Simulation summary

O vacancy with added H and F near the interface of Si4O5N2 on Si(001), a-Si4O5N2 side of interface 1, d = 0.3 Å; HISS (remark: one site in one model; its depth differs with its charge; not checked against measurements); reaction energy for passivation exchanging atoms with gas-phase H2 and F2, Fermi level at mid-gap of Si, exothermic negative: -5.08 eV; passivation reaction energy (negative if exothermic) from HF (Fermi level at mid-gap of Si): -2.04 eV